{"compound": "Rb4ClBr3", "space_group": "Pm-3m", "system": "-2.4% uniaxial strain along [110]", "method": "BEEF-vdW", "atomic volume [A^3/atom]": 43}
{"compound": "orthorhombic Ca2MgPAs", "space_group": "Cmc21, orthorhombic", "system": "+0.8% biaxial strain in the (010) plane", "method": "DD-PBE0", "computed direct gap E_g,dir [eV]": 2.275}
{"compound": "rhombohedral LiFeF6", "space_group": "R-3, rhombohedral", "system": "+5.4% shear strain between [0001] and [11-20]", "method": "GGA-PBEsol", "maximum site-projected spin moment [Bohr magnetons]": 2.216, "strain energy [meV atom⁻¹]": 1.864, "shearing stress (τ) [GPa]": 0.927}
{"compound": "trigonal CrGa2S4", "space_group": "P-3m1, trigonal", "method": "r2SCAN+rVV10", "net magnetic moment μ [μ_B/atom]": 0.6}
{"compound": "γ′-Fe3PtN", "method": "OFR2", "net magnetic moment μ [μ_B/atom]": 1.7, "experimental value": "saturation moment per atom 1.55 μB"}
{"compound": "tetragonal MgZr", "space_group": "P4/nmm, tetragonal", "method": "GGA-PBEsol", "phonon-limited in-plane resistivity ρ_ab at room temperature [micro-ohm cm]": 19.05, "phonon-limited electrical resistivity ρ_c at room temperature [micro-ohm cm]": 29.02, "electron-phonon coupling strength λ": 0.394, "electron MFP at room temperature [nm]": 8.684}
{"compound": "tetragonal KAgTe", "space_group": "P4/nmm, tetragonal", "method": "TPSSh", "computed band-gap energy [eV]": 1.5}
{"compound": "cubic RhAsSe", "space_group": "P213, cubic", "system": "at 20 GPa", "method": "GGA-PBEsol", "computed direct gap E_g,dir [eV]": 1.436}
{"compound": "Sr2TiRuO6", "space_group": "I4/m", "method": "r²SCAN", "atomic volume [A^3/atom]": 12}
{"compound": "trigonal Ba3Al2MoO9", "space_group": "P-3m1, trigonal", "method": "r²SCAN", "computed band-gap energy [eV]": 2.1}
{"compound": "tetragonal BeLiVO4", "space_group": "I-4, tetragonal", "system": "+0.75% biaxial strain in the (100) plane", "method": "r²SCAN", "remark": "without LO-TO splitting", "highest optical phonon frequency at Γ [cm^-1]": 888}
{"compound": "monoclinic RaO2", "space_group": "C2/m, monoclinic", "method": "HSE", "computed band-gap energy [eV]": 4.1}
{"compound": "BeHgZn3S3Te2", "space_group": "Cm", "method": "optPBE-vdW", "enthalpy of formation [eV atom⁻¹]": -0.6}
{"compound": "Ga4In2N2Sb3As", "space_group": "P1", "method": "GGA-PBEsol", "incompressibility [GPa]": 71}
{"compound": "tetragonal Ag2ZnTiS4", "space_group": "I-4, tetragonal", "method": "GGA-PBEsol", "single-crystal elastic constant C13 [GPa]": 64.71, "single-crystal elastic constant C33 [GPa]": 82.90, "single-crystal elastic constant C44 [GPa]": 15.99, "Hill-averaged Poisson ratio": 0.408, "aggregate compressional wave velocity V_P [km/s]": 4.479, "transverse acoustic velocity v_T in polycrystalline form [km/s]": 1.762}
{"compound": "orthorhombic ordered Ga0.75Al0.25P0.5As0.5", "space_group": "Fmm2, orthorhombic", "system": "+3.6% shear strain between [010] and [001]", "method": "r²SCAN", "avg. NN distance r_NN [Å]": 2.382, "shortest Ga–neighbor distance in the first coordination shell [Å]": 2.363, "d_max from Ga to its first coordination shell [Å]": 2.457}
{"compound": "orthorhombic Y2Au2Zn", "space_group": "Cmmm, orthorhombic", "method": "GGA-PBEsol", "DOS within ~0.2 eV of E_F [states/eV per atom]": 0.751, "isotropic shear modulus μ (Hill approximation) [GPa]": 16.90, "isotropic Young's modulus in the Voigt–Reuss–Hill (VRH) scheme [GPa]": 47.27, "Hill-averaged Poisson ratio": 0.399, "aggregate compressional wave velocity V_P [km/s]": 3.210, "transverse acoustic velocity v_T in polycrystalline form [km/s]": 1.319}
{"compound": "cubic Ag3BiSe4", "space_group": "P-43m, cubic", "method": "LDA", "lowest ω_opt(Γ) (< 0 if imaginary) [cm^-1]": 18.51}
{"compound": "hexagonal TiSe2", "space_group": "P63mc, hexagonal", "system": "-0.8% biaxial strain in the (0001) plane", "method": "r2SCAN+D3(BJ)", "remark": "without LO-TO splitting", "highest optical phonon frequency at Γ [cm^-1]": 325}
{"compound": "orthorhombic ordered Cs0.75K0.25H", "space_group": "Cmmm, orthorhombic", "method": "GGA-PBEsol", "isotropic shear modulus μ (Hill approximation) [GPa]": 7.91, "isotropic Young's modulus in the Voigt–Reuss–Hill (VRH) scheme [GPa]": 19.10, "maximum zone-centre vibrational frequency of the computational cell [cm^-1]": 752.5, "Hill-averaged Poisson ratio": 0.207, "aggregate compressional wave velocity V_P [km/s]": 2.581, "transverse acoustic velocity v_T in polycrystalline form [km/s]": 1.569}
{"compound": "monoclinic Mg2Hg4SeS5", "space_group": "Cm, monoclinic", "method": "HSE", "enthalpy of formation [eV atom⁻¹]": -0.7}
{"compound": "orthorhombic HfTaN", "space_group": "Cmmm, orthorhombic", "method": "PET-OMAD-S (machine-learned potential)", "isotropic shear modulus μ (Hill approximation) [GPa]": 112.0, "isotropic Young's modulus in the Voigt–Reuss–Hill (VRH) scheme [GPa]": 288.5, "Hill-averaged Poisson ratio": 0.289, "aggregate compressional wave velocity V_P [km/s]": 5.083, "transverse acoustic velocity v_T in polycrystalline form [km/s]": 2.771, "θ_D^el [K]": 380.2}
{"compound": "L12 AgCu3", "space_group": "Pm-3m", "method": "r²SCAN", "remark": "doubtful", "DOS within ~0.2 eV of E_F [states/eV per atom]": 0.326, "mean magnitude of the group velocity on the Fermi surface [10⁵ m/s]": 9.343}
{"compound": "tetragonal AgCuAl2S4", "space_group": "I-4, tetragonal", "method": "r²SCAN", "remark": "without LO-TO splitting", "highest optical phonon frequency at Γ [cm^-1]": 452}